Q: What does r²SCAN give for monoclinic Ba5Cu2 [C2/c]?
A: The free-carrier plasma frequency is 1.52 eV, the rms band velocity at the Fermi level is 2.03 ×10⁵ m/s, the figure of merit ρ0λ is 46.7 ×10⁻¹⁶ Ω m², the plasma frequency along the direction where it is lowest is 1.42 eV, the highest plasma frequency ωp in any direction is 1.65 eV and the figure of merit ρλ along the optimal transport axis is 40.3 ×10⁻¹⁶ Ω m².